DFT results

Calculations on AlGa3S2Se4 [P1] with DFT (PBEsol) (remark: doubtful: it relaxed to a cell whose proportions differ from the given one's by over 8%) yield a longitudinal speed of sound in a polycrystal of 3.729 km/s, a transverse speed of sound in a polycrystal of 2.198 km/s and an elastic Debye temperature of 252.6 K.
Calculations on Co6Cu [C2/m] with DFT (PBEsol) yield a longitudinal speed of sound in a polycrystal of 6.259 km/s, a transverse speed of sound in a polycrystal of 3.331 km/s and an elastic Debye temperature of 505.4 K.
With DFT (PBEsol), we obtain for Al3Cu3Ni3NbTi2 [Imm2] a longitudinal speed of sound in a polycrystal of 6.167 km/s, a transverse speed of sound in a polycrystal of 3.096 km/s and an elastic Debye temperature of 440.1 K.
With PET-OMAD-S+D3(BJ) (machine-learned potential), we obtain for GaPtZrLi [F-43m] a longitudinal speed of sound in a polycrystal of 4.784 km/s, a transverse speed of sound in a polycrystal of 2.480 km/s and an elastic Debye temperature of 336.0 K.
Calculations on PbCoNb [F-43m] with DFT (LDA) yield a longitudinal speed of sound in a polycrystal of 4.800 km/s, a transverse speed of sound in a polycrystal of 2.484 km/s and an elastic Debye temperature of 318.7 K.
With DFT (PBEsol), we obtain for ZnK2Rb2P2 [R3m] a longitudinal speed of sound in a polycrystal of 3.315 km/s, a transverse speed of sound in a polycrystal of 1.773 km/s and an elastic Debye temperature of 179.7 K.
Calculations on NpLiNa3O5 [Cm] with DFT (PBEsol) yield a longitudinal speed of sound in a polycrystal of 4.592 km/s, a transverse speed of sound in a polycrystal of 2.689 km/s and an elastic Debye temperature of 384.4 K.
Calculations on Pb2FeLiO6 [C2/c] with DFT (PBEsol) (remark: not the ground state) yield a longitudinal speed of sound in a polycrystal of 4.247 km/s, a transverse speed of sound in a polycrystal of 1.907 km/s and an elastic Debye temperature of 270.6 K.
Calculations on Cd2Si2SbAs3 [C2] with DFT (PBEsol) yield a longitudinal speed of sound in a polycrystal of 4.436 km/s, a transverse speed of sound in a polycrystal of 2.387 km/s and an elastic Debye temperature of 270.6 K.
With hybrid DFT (HSE06), we obtain for CdMgBa2 [P4/mmm] a longitudinal speed of sound in a polycrystal of 2.884 km/s, a transverse speed of sound in a polycrystal of 1.781 km/s and an elastic Debye temperature of 170.0 K.
Calculations on Cu4Y3LaS4Te4 [P1] with DFT (PBEsol) yield a longitudinal speed of sound in a polycrystal of 4.348 km/s, a transverse speed of sound in a polycrystal of 2.366 km/s and an elastic Debye temperature of 283.8 K.
Calculations on In3AlPAsSb2 [Amm2] with PET-OMat-S (machine-learned potential) yield a longitudinal speed of sound in a polycrystal of 4.013 km/s, a transverse speed of sound in a polycrystal of 2.219 km/s and an elastic Debye temperature of 235.7 K.
Calculations on Sn4Cu4Pd3Ni5 [Pmmm] with DFT (PBEsol) yield a longitudinal speed of sound in a polycrystal of 4.823 km/s, a transverse speed of sound in a polycrystal of 2.250 km/s and an elastic Debye temperature of 315.1 K.
With DFT (PBEsol), we obtain for Sn8Ni3CoPd2 [P1] a longitudinal speed of sound in a polycrystal of 4.458 km/s, a transverse speed of sound in a polycrystal of 2.308 km/s and an elastic Debye temperature of 291.6 K.
Calculations on CdZnCa4N4 [Cmmm] with DFT (PBEsol) yield a longitudinal speed of sound in a polycrystal of 6.045 km/s, a transverse speed of sound in a polycrystal of 3.401 km/s and an elastic Debye temperature of 444.6 K.
With DFT (PBEsol), we obtain for Pt3NbTi2 [Imma] a longitudinal speed of sound in a polycrystal of 5.095 km/s, a transverse speed of sound in a polycrystal of 2.688 km/s and an elastic Debye temperature of 360.6 K.